Simulation summary

Calculations on substitutional Sn on the Al site (Sn$_\text{Al}$) in AlN (most stable configuration of each charge state) with DD-r2SCAN (remark: not checked against measurements) yield a lowest principal value of the elastic dipole (positive if it expands the crystal) (charge -1, Fermi level at the valence band top) of 19.0 eV, a middle principal value of the elastic dipole (positive if it expands the crystal) (charge -1, Fermi level at the valence band top) of 19.8 eV and a highest principal value of the elastic dipole (positive if it expands the crystal) (charge -1, Fermi level at the valence band top) of 19.8 eV.

Calculations on the ligand exchange [Hf(OH)$_{4}$(H$_{2}$O)$_{2}$] + C$_{3}$H$_{7}$NO$_{2}$ → [Hf(C$_{3}$H$_{6}$NO$_{2}$)(OH)$_{3}$(H$_{2}$O)] + 2 H$_{2}$O in water (ligand, in any protonation state: β-alaninate) with ωB97M-V/SMD//B3LYP-D4 with no outer waters (remark: not checked against measurements, and ωB97M-V/SMD's mean absolute error on binding constants is 8.1 log units) yield a log10 of the equilibrium constant at 25 °C of 5.5 and a standard Gibbs energy of reaction at 25 °C of -31.1 kJ/mol.

Calculations on a free-standing (100) slab of antipolar orthorhombic (Pbca) ZrO$_{2}$ with 6 cation layers (hkl in the 10.1 × 5.3 × 5.1 Å cell setting, 1 H$_{2}$O/27 Å² adsorbed on each face) with r2SCAN+rVV10 (remark: the same calculation in HSE06 missed its lab check; sensitive to the arrangement of H; the k-mesh can miss a band edge) yield an ionisation energy (from the bulk band edge, mean of both faces) of 7.03 eV.

With PBEsol on HSE06 geometries, we obtain for substitutional C on the O site adjacent to substitutional Mg on the Si site (C$_\text{O}$–Mg$_\text{Si}$) in alpha-quartz SiO$_{2}$ (charge -1, spin 1/2, about C1 symmetry, nucleus: Mg with 3 O at 1.85 to 2.41 Å and 1 C at 2.06 Å, part of the defect, 2.06 Å from the atom with the most spin) a quadrupole coupling eQVzz/h of ²⁵Mg of 24.0 MHz and a net spin on the atom (in its Voronoi cell) of 0.006 electrons.

With HSE06, we obtain for substitutional Cr on the Al site (Cr$_\text{Al}$) in sapphire (Al$_{2}$O$_{3}$) (most stable configuration of each charge state) (remark: the supercell may bias an open shell's anisotropy; not checked against measurements) a lowest principal value of the elastic dipole (positive if it expands the crystal) (charge 0) of 4.7 eV, a middle principal value of the elastic dipole (positive if it expands the crystal) (charge 0) of 5.2 eV and a highest principal value of the elastic dipole (positive if it expands the crystal) (charge 0) of 5.2 eV.

With LDA, we obtain for polar orthorhombic (Pca21) Hf0.5Zr0.5O2 with Gd on 6.25% of the cation sites, Ti on 3.12% of the cation sites and compensating vacancies on 1.56% of the O sites (stress-free, one quasi-random Zr15Hf14Gd2TiO63 cell) (remark: not checked against measurements) a lattice constant a of 5.196 Å, a lattice constant b of 5.024 Å and a lattice constant c of 5.044 Å.

Calculations on the band of the symmetric C-H stretch of CH3 bonded to Si (2 modes per cell) at the reacting site after the step N-H* + SiMe2(NMe2)2 → N-SiMe2(NMe2)* + HNMe2 on (0001)-oriented β-Si$_{3}$N$_{4}$ with 6.0 NH$_{2}$ and 6.0 NH surface species per nm² (A$_{cell}$ = 1.5 nm²) with r2SCAN+rVV10 (remark: such values missed their lab check in r2SCAN+rVV10; the product may have lower forms) yield a harmonic wavenumber (intensity-weighted mean) of 2999 cm-1, an anharmonic wavenumber (Morse estimate) of 2871 cm-1 and a harmonic wavenumber with D in place of H of 2155 cm-1.

With CCSD(T)//PBE0-D3(BJ), we obtain for the gas-phase reaction Al(N(CH3)2)2(CH3O) → AlH(N(CH3)2)2 + HCHO (remark: not checked against measurements) a reaction enthalpy at 298 K of 206.8 kJ/mol.